crystal; case; functional; result
In-N hydrolysis TS in water, InF2(H2O)-NHIn(OH)2(H2O) cluster model of InN; "3 further explicit waters, in pure water, hydrolysis; at this point: In-N breaks and H transfer"; B3LYP-D4/C-PCM; "internuclear distance of the scissile In–N bond to the leaving group 2.995 Å; imaginary frequency (absolute value) 138 cm-1"
reaction intermediate for cleavage of the In–N bond in In(OH)F(H2O)-NHIn(OH)2(H2O) (InN cluster model) by H3PO4 in aqueous solution; "3 further explicit waters, etchant at 1 mol/L, a path on which the metal first binds the new group; at this point: with the bond whole and a new group other than water on the metal"; B3LYP-D4/C-PCM; internuclear distance of the scissile In–N bond to the leaving group 2.182 Å